When calcium silver silicide (Ca<sub>2</sub>Ag<sub>2</sub>Si) in No. 71 is calculated with DFT (r2SCAN), the Fermi-level density of states is 0.28 per eV per atom.